Simulation summary

| Compound | Space group | Case | Method | Remark | Result |
|---|---|---|---|---|---|
| In2PAs | P4/mmm | - | DFT (PBEsol) | - | softest optical mode frequency at q = 0 (negative if unstable) 35.25 cm-1 |
| Sc3As2 | Pnma | (010) surface, 3.9 Å film | HISS | - | electron work function 3.51 eV |
| TiMoGe4 | #22 | - | vdW-DF3-opt1 | - | calculated band gap E_g 0.00 eV |
| RhAsTe | - | (001)-oriented film, around 12 Å in thickness | r2SCAN meta-GGA | - | VBM depth below vacuum 4.91 eV |
| RuRh5Al6 | #71 | - | DFT (PBEsol) | - | softest optical mode frequency at q = 0 (negative if unstable) 139.8 cm-1 |
| W3Ag2 | #12 | - | DFT (PBEsol) | - | a-axis length 13.76 Å; lattice parameter b 4.370 Å; c lattice constant 2.647 Å; crystallographic density D_x 16.06 g/cm3; mean nearest-neighbor separation 2.647 Å; conventional-cell β 94.32 deg |
| Mg2CuInSe4 | #8 | neutral vacant In site, simulation box of 32 atoms | r2SCAN meta-GGA | doubtful: the moment doesn't fit the electron count, so bands are partly filled on this k-mesh | net magnetic moment of the simulation cell (spin only) 1.143 μB; largest local spin magnetic moment μ_spin 0.169 μB |
| (010)-oriented MgNiSi surface | #62 | 9.9 Å thick film | HSE12s | - | calculated band gap E_g 0.00 eV |
| AgBS2 | #161 | - | DD-r2SCANH | - | calculated widest gap in the density of states around E_F 3.217 eV; calculated energy separation between the highest filled and lowest empty states 3.217 eV |
| CsUTiTe5 | #51 | - | DFT (PBEsol) | - | formation energy from the elements -0.76 eV atom⁻¹ |
| MoSSe | #160 | two-dimensional structure, 1 monolayer | optB88-vdW | doubtful | VBM depth below vacuum 6.20 eV |
| (101)-oriented Ta5Mo4Pt surface | #123 | 9.5 Å thick film | HSE06 hybrid DFT | - | electron work function 3.60 eV |
| Pd2Mn3Ni2 | #42 | - | PBEsol+DMFT | - | calculated band gap E_g 0.00 eV |
| Sc2Al3SiGe | #8 | - | DFT (PBEsol) | - | formation energy from the elements -0.55 eV atom⁻¹ |
| (100)-oriented MoPtNi2 surface | #119 | 3.6 Å thick film | r2SCAN meta-GGA | - | mean nearest-neighbor separation 2.433 Å; distance between the top and bottom atomic planes of the slab 2.186 Å; shortest interatomic distance 2.385 Å |
| La2W2O9 | #2 | Pr dopant on a La site (site 1 of 2), 1 out of 4 | SCAN+rVV10 | doubtful | net magnetic moment of the simulation cell (spin only) 2 μB; largest local spin magnetic moment μ_spin 1.881 μB |